Relaxed structures from a DFT study of these cases:
- an O vacancy with added 2 H near the interface of orthorhombic Hf0.5Zr0.5O2(100) on amorphous Al2O3
- an O vacancy near the interface of orthorhombic Hf0.5Zr0.5O2(100) on amorphous Al2O3

They can include metastable forms and reference structures, such as a clean host or a free molecule. Learned potentials proposed many of the starting structures, and made any amorphous part.

A periodic cell (Al54H2Hf25O180Zr25, charge +3, net moment 1 μB), relaxed in r2SCAN:
286
Lattice="11.3069 0 0 0.0483 11.343 0 0 0 24.4208" pbc="T T T"
O 6.198 1.565 0.095
O 7.095 3.947 0.079
O 8.608 6.117 0.143
O 3.61 8.17 0.095
O 7.48 8.71 0.11
O 4.485 10.746 0.078
O 1.385 3.397 0.174
O 4.68 4.465 0.214
O 8.931 2.158 0.447
O 10.062 10.086 0.354
O 11.115 6.446 0.512
O 1.804 10.978 0.512
Zr 6.415 11.062 0.925
Zr 4.129 6.37 1.033
Zr 1.901 1.632 1.134
Zr 8.857 4.255 1.131
Zr 11.082 8.33 1.205
Hf 5.531 3.019 1.443
Hf 1.062 5.058 1.405
Hf 3.235 9.716 1.44
Hf 9.855 0.612 1.521
Hf 7.525 7.209 1.479
O 3.78 1.797 1.801
O 8.163 10.93 1.958
O 10.638 4.015 2.06
O 1.531 8.579 2.051
O 5.91 6.165 2.223
O 9.429 7.909 2.402
O 0.392 1.124 2.486
O 2.783 5.623 2.52
O 5.071 10.194 2.458
O 7.298 3.396 2.57
O 6.059 1.193 2.695
O 3.849 7.981 2.714
O 1.619 3.376 2.775
O 8.355 5.661 2.774
O 10.573 10.248 2.819
O 0.362 6.376 3.101
O 7.082 8.528 3.095
O 2.627 10.928 3.105
O 9.373 1.745 3.199
O 4.864 3.918 3.212
Zr 4.333 0.631 3.691
Zr 8.791 9.654 3.667
Zr 11.127 2.882 3.756
Zr 6.574 5.114 3.835
Zr 2.099 7.411 3.758
Hf 9.86 6.366 4.039
Hf 7.536 1.837 4.05
Hf 3.056 4.072 4.087
Hf 5.309 8.644 4.053
Hf 0.786 10.891 4.057
O 3.15 2.007 4.614
O 0.931 8.851 4.632
O 7.699 11.105 4.61
O 9.98 4.332 4.651
O 5.421 6.599 4.692
O 0.13 1.267 5.12
O 2.394 5.81 5.126
O 9.198 8.089 5.078
O 4.667 10.377 5.1
O 6.917 3.526 5.201
O 5.784 1.295 5.365
O 1.281 3.544 5.393
O 8.069 5.829 5.363
O 3.532 8.112 5.365
O 10.337 10.368 5.392
O 8.826 2.022 5.819
O 4.321 4.274 5.84
O 11.1 6.558 5.805
O 6.603 8.839 5.789
O 2.058 11.07 5.822
Zr 10.994 8.627 6.345
Zr 6.503 10.888 6.343
Zr 1.932 1.777 6.367
Zr 8.732 4.082 6.371
Zr 4.213 6.346 6.372
Hf 9.972 0.612 6.675
Hf 5.487 2.868 6.722
Hf 0.938 5.138 6.682
Hf 7.757 7.421 6.67
Hf 3.237 9.687 6.686
O 3.772 1.712 7.274
O 10.557 3.981 7.293
O 6.072 6.265 7.253
O 1.516 8.56 7.284
O 8.32 10.806 7.279
O 0.43 1.109 7.737
O 2.703 5.643 7.715
O 7.265 3.399 7.802
O 9.518 7.946 7.761
O 5.025 10.189 7.752
O 6.134 1.15 8.049
O 1.577 3.372 8.032
O 8.445 5.676 7.977
O 3.872 7.936 7.989
O 10.67 10.188 7.992
O 7.17 8.527 8.435
O 9.382 1.741 8.48
O 4.889 4 8.471
O 0.35 6.279 8.461
O 2.664 10.809 8.482
Zr 4.359 0.582 8.992
Zr 11.058 2.876 9.017
Zr 6.633 5.149 8.971
Zr 2.07 7.4 8.969
Zr 8.88 9.698 8.998
Hf 3.05 4.049 9.263
Hf 9.854 6.389 9.331
Hf 5.363 8.602 9.29
Hf 0.802 10.863 9.261
Hf 7.591 1.86 9.402
O 5.391 6.555 9.807
O 3.227 2.022 9.896
O 0.951 8.849 9.947
O 7.714 11.147 9.911
O 9.992 4.361 9.975
O 2.42 5.751 10.247
O 0.187 1.226 10.32
O 6.922 3.574 10.431
O 9.276 8.108 10.437
O 4.728 10.325 10.406
O 8.034 5.867 10.56
O 10.301 10.447 10.61
O 1.306 3.558 10.73
O 3.529 8.089 10.666
O 5.787 1.297 10.794
O 6.704 8.838 10.997
O 8.905 2.04 11.143
O 4.335 4.258 11.156
O 11.159 6.632 11.206
O 2.101 11.003 11.181
Zr 1.903 1.672 11.467
Zr 4.173 6.26 11.49
Zr 11.041 8.774 11.626
Zr 6.609 10.768 11.589
Zr 8.676 4.144 11.661
Hf 0.926 5.168 11.937
Hf 3.338 9.625 11.938
Hf 5.397 2.853 12.047
Hf 7.848 7.397 11.957
Hf 10.071 0.665 12.141
O 5.819 6.802 12.449
O 10.545 4.181 12.648
O 3.544 1.94 12.686
O 2.528 6.147 12.748
O 8.432 10.788 12.714
O 1.546 8.641 12.847
O 0.465 1.671 12.927
O 7.135 3.226 12.982
O 8.262 5.694 13.121
O 9.6 8.081 13.125
O 11.074 10.365 13.109
O 5.861 0.529 13.371
H 4.887 0.55 13.386
O 3.957 8.333 13.722
O 7.237 8.498 13.669
O 9.513 1.98 13.874
Al 11.039 3.012 13.931
O 1.499 3.892 13.946
Al 8.71 9.542 14.044
O 2.892 10.635 13.995
Al 2.978 2.846 14.135
O 4.454 3.784 14.132
Al 2.165 7.268 14.104
Al 5.701 7.651 14.058
Al 1.137 9.917 14.209
H 2.803 0.241 14.332
Al 7.992 2.65 14.383
O 0.363 6.403 14.419
Al 10.179 7.335 14.72
Al 7.737 5.618 14.81
O 5.986 5.997 14.848
Al 6.44 0.167 15.05
O 2.47 1.664 15.238
Al 4.484 5.128 15.232
Al 4.116 9.618 15.189
O 2.832 5.912 15.304
O 1.63 8.47 15.338
O 7.866 10.469 15.331
O 8.199 4.043 15.435
Al 1.037 5.021 15.399
O 10.107 9.021 15.363
O 7.026 1.72 15.462
O 10.903 3.866 15.582
O 5.429 8.436 15.63
O 0.756 10.951 15.645
O 8.913 6.603 15.706
O 5.011 11.12 15.801
Al 1.637 0.872 16.509
Al 11.027 9.916 16.607
Al 9.477 3.892 16.701
O 3.211 9.846 16.672
O 4.427 4.826 16.974
Al 8.259 10.227 17.044
Al 2.175 8.56 17.067
Al 7.386 1.946 17.173
O 1.235 5.238 17.216
Al 6.177 8.088 17.178
O 9.131 2.239 17.29
O 7.91 8.564 17.427
O 6.688 6.378 17.461
O 9.847 10.842 17.467
Al 2.97 5.632 17.592
Al 4.335 10.963 17.55
O 7.278 0.243 17.706
O 0.468 1.401 17.731
Al 8.599 6.821 17.725
O 2.807 0.674 17.819
O 6.473 3.186 17.806
O 3.156 7.347 17.812
Al 5.947 4.796 17.927
O 0.706 9.148 17.852
O 9.087 5.03 17.977
O 5.379 9.411 17.999
Al 10.125 1.111 18.314
O 10.362 7.134 18.251
Al 0.24 5.838 18.6
O 5.069 0.329 19.002
Al 1.653 1.105 19.159
Al 0.036 8.312 19.337
Al 6.886 0.118 19.439
O 3.142 5.337 19.368
O 1.245 6.997 19.477
O 1.705 2.854 19.737
O 5.865 4.884 19.682
O 8.017 6.755 19.714
Al 5.034 9.196 19.687
O 10.235 2.153 19.79
O 10.895 4.754 19.814
Al 3.084 7.233 19.825
O 8.849 0.207 19.886
O 5.039 7.451 19.871
O 3.248 9.188 19.867
O 0.519 11.192 19.927
Al 9.082 5.118 19.996
O 9.816 8.889 20.138
O 8.128 3.701 20.312
Al 3.081 3.864 20.292
Al 6.336 6.403 20.347
O 6.85 1.619 20.353
O 4.47 2.817 20.366
Al 0.125 3.216 20.436
O 6.457 10.041 20.362
O 2.755 0.536 20.483
Al 4.431 1.07 20.454
Al 6.291 3.351 20.532
Al 8.632 1.99 20.624
Al 10.26 10.581 20.642
Al 2.056 10.241 20.739
O 0.816 8.946 20.963
Al 8.91 7.684 21.164
O 9.323 5.981 21.592
O 3.04 7.171 21.8
O 4.993 0.291 21.962
O 2.528 4.295 21.959
O 7.733 8.689 22.04
O 0.242 2.76 22.134
O 6.421 6.226 22.082
Al 6.32 10.313 22.11
O 6.266 3.482 22.319
O 8.766 2.045 22.385
O 0.466 6.358 22.434
Al 0.27 8.115 22.41
O 2.767 10.107 22.413
O 10.292 10.581 22.389
O 5.284 8.892 22.51
Al 2.123 5.903 22.645
Al 3.582 8.564 22.796
Al 1.809 2.984 22.936
O 9.867 7.996 22.903
Al 3.638 0.138 23.112
Al 6.568 7.771 23.097
Al 10.063 5.996 23.302
O 2.74 1.599 23.398
Al 7.346 2.452 23.441
Al 10.2 2.464 23.402
Al 6.053 4.953 23.411
Al 8.837 9.585 23.395
O 7.445 10.884 23.366
O 10.036 4.215 23.777
O 0.814 8.943 23.824
Al 0.243 10.685 23.803
O 11.14 1.101 24.235
O 5.91 6.676 24.328
O 2.4 5.831 24.374

A periodic cell (Al54H2Hf25O180Zr25, charge +3, net moment 1 μB), relaxed in r2SCAN:
286
Lattice="11.3069 0 0 0.0483 11.343 0 0 0 24.4208" pbc="T T T"
O 6.211 1.56 0.095
O 7.1 3.946 0.081
O 8.608 6.125 0.134
O 3.612 8.168 0.098
O 7.472 8.723 0.125
O 4.488 10.742 0.086
O 1.387 3.399 0.165
O 4.683 4.462 0.214
O 8.937 2.161 0.437
O 10.071 10.087 0.355
O 11.117 6.445 0.501
O 1.814 10.98 0.507
Zr 6.426 11.053 0.92
Zr 4.133 6.367 1.037
Zr 1.906 1.637 1.132
Zr 8.863 4.261 1.126
Zr 11.087 8.325 1.203
Hf 5.54 3.013 1.442
Hf 1.064 5.058 1.402
Hf 3.241 9.713 1.446
Hf 9.861 0.614 1.522
Hf 7.528 7.21 1.485
O 3.785 1.795 1.798
O 1.535 8.576 2.048
O 8.17 10.934 1.956
O 10.641 4.01 2.054
O 5.915 6.165 2.23
O 9.435 7.908 2.399
O 0.4 1.122 2.484
O 2.787 5.619 2.516
O 5.079 10.189 2.459
O 7.306 3.393 2.569
O 6.063 1.191 2.694
O 3.853 7.975 2.712
O 1.624 3.374 2.769
O 8.361 5.659 2.771
O 10.578 10.25 2.817
O 0.364 6.372 3.093
O 7.09 8.527 3.096
O 2.633 10.924 3.104
O 9.379 1.742 3.198
O 4.872 3.915 3.21
Zr 4.341 0.626 3.69
Zr 8.8 9.652 3.669
Zr 11.133 2.879 3.757
Zr 6.583 5.106 3.836
Zr 2.102 7.407 3.757
Hf 9.867 6.358 4.042
Hf 7.542 1.831 4.052
Hf 3.062 4.066 4.085
Hf 5.314 8.638 4.051
Hf 0.791 10.888 4.057
O 3.156 2.002 4.612
O 0.93 8.847 4.625
O 7.702 11.1 4.607
O 9.986 4.325 4.656
O 5.435 6.595 4.696
O 0.134 1.262 5.12
O 2.401 5.803 5.119
O 9.202 8.081 5.074
O 4.673 10.371 5.097
O 6.923 3.519 5.203
O 3.533 8.108 5.35
O 5.789 1.288 5.365
O 1.284 3.537 5.386
O 8.076 5.819 5.366
O 10.337 10.364 5.388
O 8.831 2.014 5.822
O 4.326 4.263 5.842
O 11.111 6.552 5.798
O 6.607 8.832 5.788
O 2.063 11.065 5.817
Zr 10.995 8.622 6.34
Zr 6.505 10.881 6.345
Zr 1.943 1.772 6.365
Zr 8.732 4.071 6.383
Zr 4.217 6.341 6.365
Hf 9.977 0.605 6.678
Hf 5.494 2.857 6.727
Hf 0.944 5.128 6.682
Hf 7.751 7.408 6.67
Hf 3.247 9.684 6.678
O 3.78 1.694 7.277
O 10.561 3.972 7.309
O 6.07 6.253 7.263
O 1.519 8.562 7.273
O 8.321 10.805 7.277
O 0.438 1.1 7.738
O 2.71 5.634 7.706
O 9.517 7.936 7.749
O 5.03 10.178 7.747
O 7.268 3.385 7.809
O 1.603 3.357 8.014
O 8.438 5.656 7.985
O 3.883 7.925 7.954
O 10.67 10.18 7.984
O 6.141 1.137 8.054
O 0.352 6.271 8.448
O 7.169 8.511 8.434
O 9.387 1.733 8.491
O 4.902 3.976 8.482
O 2.668 10.794 8.478
Zr 2.08 7.396 8.943
Zr 4.37 0.558 8.996
Zr 11.091 2.848 9.011
Zr 6.615 5.143 8.995
Zr 8.878 9.695 8.996
Hf 3.07 4.034 9.274
Hf 9.847 6.399 9.313
Hf 5.364 8.562 9.287
Hf 0.807 10.832 9.261
Hf 7.593 1.842 9.409
O 5.363 6.534 9.825
O 3.267 2.002 9.92
O 0.925 8.832 9.935
O 7.702 11.126 9.918
O 10.11 4.375 10.045
O 2.407 5.738 10.224
O 0.19 1.186 10.33
O 6.939 3.557 10.44
O 9.237 8.111 10.416
O 4.73 10.294 10.41
O 8.076 5.821 10.557
O 3.486 8.056 10.585
O 10.275 10.442 10.604
O 1.326 3.478 10.652
O 5.794 1.278 10.814
O 6.686 8.8 11.011
O 11.096 6.668 11.146
O 8.93 2.035 11.153
O 4.323 4.274 11.194
O 2.12 10.959 11.173
Zr 1.914 1.618 11.467
Zr 4.103 6.308 11.577
Zr 11.01 8.77 11.617
Zr 6.601 10.732 11.601
Zr 8.695 4.113 11.678
Hf 0.819 5.13 11.719
Hf 7.835 7.341 11.945
Hf 3.361 9.556 11.929
Hf 5.38 2.851 12.042
Hf 10.089 0.654 12.159
O 5.927 6.622 12.382
O 3.519 1.955 12.707
O 10.606 4.183 12.702
O 2.327 5.9 12.744
O 8.433 10.759 12.739
O 0.478 1.692 12.934
O 1.491 8.53 12.852
O 7.127 3.187 12.983
O 8.318 5.644 13.142
O 9.57 8.063 13.128
O 11.154 10.376 13.057
O 3.919 7.806 13.287
H 4.805 0.426 13.379
O 5.779 0.45 13.382
O 7.178 8.426 13.682
O 9.517 1.989 13.905
O 3.033 10.465 13.881
Al 11.049 3.014 14.011
Al 5.618 7.574 13.957
Al 2.199 7.154 14.061
Al 8.624 9.489 14.051
Al 1.257 9.901 14.099
Al 2.998 2.796 14.193
O 4.475 3.709 14.224
O 1.496 3.706 14.296
Al 7.971 2.628 14.398
H 2.825 0.613 14.587
O 0.395 6.513 14.637
Al 10.133 7.316 14.738
Al 7.702 5.603 14.8
O 5.953 5.996 14.853
Al 6.355 0.138 15.054
O 2.613 1.378 15.19
Al 4.477 5.095 15.269
O 2.841 5.861 15.324
O 2.138 8.52 15.295
O 10.043 9.013 15.344
Al 3.872 9.697 15.32
O 7.764 10.42 15.331
O 7.008 1.67 15.466
O 8.098 4.025 15.466
Al 1.005 5.019 15.488
O 5.146 8.428 15.504
O 10.79 3.957 15.636
O 0.78 10.856 15.562
O 8.855 6.594 15.721
O 4.944 11.127 15.869
Al 10.96 9.938 16.535
Al 1.796 0.565 16.596
Al 9.382 3.926 16.73
O 2.974 10.174 16.841
O 4.415 4.807 17.012
Al 8.191 10.222 17.035
Al 6.044 8.094 17.064
Al 2.191 8.62 17.112
Al 7.371 1.933 17.177
O 9.12 2.239 17.297
O 1.249 5.239 17.275
O 6.592 6.409 17.447
O 7.793 8.564 17.377
O 9.789 10.846 17.418
Al 2.98 5.671 17.592
Al 4.364 11.102 17.617
O 7.234 0.236 17.732
O 0.526 1.204 17.69
Al 8.509 6.841 17.733
O 6.454 3.165 17.829
O 3.19 7.399 17.8
O 0.627 9.105 17.756
O 2.964 0.991 17.875
Al 5.944 4.79 17.938
O 5.267 9.421 17.916
O 8.945 5.045 18.006
Al 10.147 1.096 18.281
O 10.307 7.111 18.276
Al 0.241 5.863 18.617
O 5.087 0.256 19.118
Al 1.69 1.179 19.172
Al 11.3 8.326 19.309
O 3.149 5.391 19.382
O 1.244 7.05 19.446
Al 6.938 0.111 19.489
Al 5.019 9.256 19.641
O 10.266 2.159 19.745
O 1.694 2.914 19.724
O 5.876 4.902 19.691
O 7.972 6.801 19.712
O 10.862 4.771 19.795
Al 3.085 7.273 19.84
O 3.221 9.23 19.843
O 8.873 0.216 19.884
O 5.014 7.507 19.88
O 0.543 11.21 19.933
Al 9.049 5.148 19.976
O 9.789 8.917 20.12
O 8.142 3.707 20.318
Al 3.093 3.9 20.284
Al 6.299 6.442 20.348
O 6.498 9.995 20.348
O 6.872 1.626 20.365
O 4.477 2.836 20.37
Al 0.113 3.248 20.432
O 2.752 0.575 20.51
Al 4.434 1.093 20.506
Al 6.31 3.362 20.536
Al 8.659 2.004 20.612
Al 2.041 10.27 20.744
Al 10.287 10.588 20.651
O 0.785 8.97 20.948
Al 8.891 7.707 21.153
O 9.306 6.006 21.573
O 3.019 7.197 21.798
O 5.009 0.275 21.977
O 2.536 4.31 21.955
O 0.249 2.771 22.123
O 6.396 6.234 22.082
O 7.728 8.694 22.061
Al 6.338 10.284 22.103
O 6.28 3.482 22.322
O 8.787 2.046 22.375
O 0.461 6.362 22.416
Al 0.269 8.121 22.4
O 2.766 10.115 22.41
O 10.301 10.591 22.394
O 5.282 8.892 22.527
Al 2.118 5.914 22.646
Al 3.58 8.574 22.805
Al 1.82 2.99 22.929
O 9.866 8.006 22.895
Al 3.645 0.135 23.125
Al 6.563 7.769 23.112
Al 10.055 6.006 23.29
O 2.754 1.607 23.392
Al 7.366 2.447 23.443
Al 10.212 2.47 23.401
Al 6.056 4.951 23.413
Al 8.842 9.59 23.404
O 7.456 10.887 23.359
O 10.034 4.223 23.764
O 0.82 8.942 23.817
Al 0.254 10.687 23.806
O 11.151 1.106 24.234
O 5.919 6.671 24.339
O 2.401 5.835 24.37

A periodic cell (Al54H2Hf25O180Zr25, charge +4), relaxed in r2SCAN:
286
Lattice="11.3069 0 0 0.0483 11.343 0 0 0 24.4208" pbc="T T T"
O 6.189 1.576 0.097
O 7.103 3.966 0.077
O 3.633 8.169 0.075
O 7.481 8.698 0.088
O 4.501 10.733 0.066
O 1.4 3.395 0.195
O 4.678 4.469 0.21
O 8.642 6.111 0.225
O 10.063 10.107 0.352
O 8.912 2.146 0.452
O 1.812 10.978 0.521
O 11.139 6.479 0.556
Zr 6.413 11.08 0.936
Zr 4.14 6.374 1.033
Zr 1.902 1.629 1.15
Zr 8.842 4.241 1.183
Zr 11.086 8.377 1.224
Hf 5.523 3.03 1.443
Hf 1.069 5.059 1.434
Hf 3.245 9.714 1.438
Hf 9.857 0.616 1.53
Hf 7.53 7.225 1.488
O 3.783 1.797 1.809
O 8.166 10.925 1.964
O 10.64 4.031 2.088
O 1.542 8.587 2.06
O 5.913 6.176 2.21
O 9.431 7.919 2.415
O 0.393 1.128 2.5
O 2.792 5.633 2.534
O 5.072 10.207 2.467
O 7.288 3.402 2.567
O 6.062 1.196 2.691
O 3.856 7.992 2.718
O 1.622 3.38 2.79
O 8.342 5.67 2.81
O 10.588 10.241 2.814
O 0.371 6.376 3.134
O 7.083 8.535 3.117
O 2.633 10.932 3.111
O 9.371 1.757 3.198
O 4.859 3.928 3.212
Zr 4.335 0.64 3.695
Zr 8.797 9.661 3.679
Zr 11.127 2.89 3.77
Zr 6.561 5.131 3.845
Zr 2.104 7.419 3.768
Hf 7.534 1.844 4.048
Hf 3.054 4.086 4.096
Hf 9.859 6.377 4.052
Hf 5.307 8.656 4.068
Hf 0.794 10.892 4.066
O 3.155 2.016 4.632
O 0.928 8.854 4.643
O 7.692 11.109 4.621
O 9.975 4.343 4.657
O 5.41 6.613 4.692
O 0.135 1.269 5.128
O 2.391 5.823 5.14
O 9.192 8.1 5.095
O 4.668 10.39 5.133
O 6.916 3.535 5.181
O 5.775 1.309 5.352
O 1.278 3.554 5.398
O 8.06 5.845 5.387
O 3.531 8.127 5.384
O 10.332 10.375 5.383
O 8.825 2.029 5.807
O 4.32 4.296 5.842
O 11.092 6.571 5.825
O 6.585 8.846 5.826
O 2.061 11.067 5.842
Zr 10.992 8.634 6.349
Zr 6.496 10.904 6.348
Zr 1.929 1.784 6.369
Zr 8.732 4.093 6.366
Zr 4.207 6.365 6.385
Hf 9.968 0.62 6.667
Hf 5.479 2.882 6.7
Hf 0.941 5.153 6.687
Hf 7.742 7.43 6.692
Hf 3.245 9.694 6.721
O 3.768 1.726 7.305
O 10.56 4.003 7.283
O 6.058 6.28 7.257
O 1.522 8.564 7.302
O 8.315 10.8 7.28
O 0.431 1.109 7.736
O 7.239 3.426 7.75
O 2.704 5.654 7.729
O 9.502 7.957 7.779
O 5.041 10.197 7.838
O 6.143 1.157 8.003
O 1.579 3.376 8.024
O 8.436 5.686 7.998
O 3.885 7.95 8.03
O 10.657 10.186 7.977
O 9.382 1.786 8.439
O 4.886 4.004 8.483
O 0.344 6.279 8.481
O 7.144 8.518 8.518
O 2.681 10.805 8.511
Zr 4.38 0.604 8.994
Zr 11.046 2.913 9.003
Zr 6.626 5.174 8.972
Zr 2.075 7.382 8.978
Zr 8.871 9.701 8.993
Hf 0.791 10.865 9.232
Hf 7.58 1.928 9.332
Hf 3.055 4 9.269
Hf 9.839 6.409 9.345
Hf 5.336 8.622 9.382
O 3.195 1.986 9.914
O 5.389 6.574 9.855
O 0.917 8.817 9.931
O 7.77 11.209 9.892
O 9.972 4.4 9.959
O 0.129 1.235 10.291
O 7.031 3.639 10.326
O 2.421 5.697 10.266
O 9.246 8.131 10.475
O 8.005 5.959 10.602
O 4.692 10.372 10.609
O 10.324 10.435 10.6
O 5.786 1.378 10.689
O 1.277 3.52 10.707
O 3.483 8.07 10.702
O 8.875 2.079 11.095
O 6.673 8.902 11.137
O 1.96 10.951 11.126
O 4.364 4.166 11.219
O 11.14 6.643 11.233
Zr 1.871 1.625 11.462
Zr 4.169 6.178 11.491
Zr 6.668 10.898 11.548
Zr 8.613 4.196 11.638
Zr 11.012 8.731 11.579
Hf 0.935 5.13 11.905
Hf 10.045 0.747 11.993
Hf 7.79 7.428 12.037
Hf 3.195 9.623 11.961
Hf 5.281 2.679 12.211
O 5.69 6.869 12.537
O 10.503 4.193 12.578
O 3.405 1.931 12.74
O 8.485 10.818 12.651
O 2.517 6.243 12.756
O 1.463 8.616 12.848
O 0.429 1.64 12.888
O 7.074 3.236 12.94
O 8.199 5.711 13.139
O 5.877 0.488 13.194
O 9.528 8.163 13.179
O 10.924 10.382 13.237
O 1.454 3.962 13.749
O 4.347 8.903 13.697
O 2.667 10.765 13.736
O 9.488 1.984 13.772
Al 11.016 3.004 13.825
O 7.105 8.292 13.95
Al 9.316 9.893 13.986
Al 2.867 2.863 14.149
O 4.404 3.698 14.183
Al 1.887 7.152 14.156
Al 5.522 7.576 14.212
Al 1.122 9.992 14.209
Al 7.987 2.665 14.304
O 0.27 6.351 14.49
Al 10.12 7.358 14.747
H 7.433 8.833 14.69
Al 6.511 0.141 14.797
Al 7.668 5.603 14.84
O 5.907 5.864 14.836
Al 3.899 10.227 14.85
O 7.959 10.365 15.206
Al 4.414 5.042 15.29
O 2.759 5.854 15.286
O 1.629 8.483 15.3
O 7.114 1.641 15.361
O 8.23 4.021 15.398
Al 1.036 4.889 15.416
O 10.246 9.035 15.405
O 10.944 3.73 15.481
O 2.196 2.242 15.556
O 8.839 6.647 15.665
O 0.789 10.998 15.678
O 5.103 11.211 15.702
O 5.247 7.923 15.996
H 4.577 8.589 16.257
Al 1.56 1.007 16.523
O 3.373 9.779 16.461
Al 9.562 3.768 16.589
Al 11.109 9.938 16.685
O 4.376 4.857 17.05
Al 2.236 8.592 16.991
Al 8.246 10.135 17
Al 7.391 1.875 17.076
O 1.188 5.161 17.221
O 9.129 2.183 17.266
O 6.895 6.152 17.441
O 7.852 8.497 17.459
O 9.829 10.775 17.476
Al 4.4 10.989 17.473
O 7.302 0.186 17.642
Al 8.687 6.757 17.592
Al 6.16 7.875 17.603
O 2.765 0.551 17.741
O 6.464 3.106 17.711
O 9.595 5.061 17.723
Al 2.883 5.614 17.68
O 0.417 1.347 17.814
Al 5.951 4.703 17.908
O 3.034 7.347 17.883
O 0.848 9.208 17.895
O 5.365 9.505 17.955
O 10.349 7.315 18.052
Al 10.059 1.063 18.357
Al 11.229 5.742 18.428
O 5.093 0.454 18.905
Al 1.652 1.037 19.156
Al 11.315 8.287 19.269
Al 6.869 0.148 19.369
O 1.017 6.845 19.433
O 5.631 7.528 19.381
O 3.111 5.38 19.462
O 5.865 4.839 19.661
Al 5.088 9.174 19.655
O 8.869 0.206 19.846
O 10.222 2.149 19.806
O 1.716 2.809 19.756
O 8.237 6.594 19.754
O 10.836 4.765 19.93
Al 2.719 7.198 19.878
O 3.341 9.013 19.962
O 0.547 11.134 19.987
O 9.861 8.862 20.187
O 6.862 1.618 20.344
O 8.118 3.705 20.324
Al 3.065 3.859 20.328
Al 6.505 6.324 20.271
O 6.434 10.113 20.341
O 2.811 0.438 20.398
Al 4.452 1.062 20.42
O 4.455 2.813 20.394
Al 0.129 3.2 20.437
Al 9.133 5.085 20.358
Al 8.63 1.986 20.635
Al 6.269 3.332 20.559
Al 10.257 10.579 20.646
Al 2.09 10.177 20.733
O 0.921 8.821 20.922
Al 8.965 7.678 21.248
O 3.024 7.122 21.791
O 9.243 5.978 21.85
O 4.986 0.308 21.955
O 2.511 4.277 21.989
O 6.375 6.238 22.011
O 7.735 8.69 22.011
O 0.23 2.753 22.144
Al 6.311 10.336 22.094
O 6.27 3.482 22.331
O 8.768 2.061 22.394
Al 0.287 8.118 22.414
O 5.279 8.874 22.426
O 2.772 10.097 22.41
O 10.314 10.593 22.384
O 0.457 6.358 22.477
Al 2.107 5.874 22.683
Al 3.585 8.546 22.77
O 9.885 8.046 22.927
Al 1.791 2.966 22.956
Al 3.642 0.132 23.111
Al 6.562 7.767 23.056
O 2.725 1.58 23.393
Al 10.202 2.468 23.423
Al 6.048 4.959 23.401
Al 10.105 5.999 23.446
Al 8.832 9.598 23.403
O 7.439 10.886 23.358
Al 7.357 2.459 23.465
O 0.827 8.958 23.826
Al 0.253 10.7 23.801
O 10.072 4.206 23.851
O 11.146 1.11 24.253
O 5.925 6.662 24.289
O 2.4 5.833 24.401
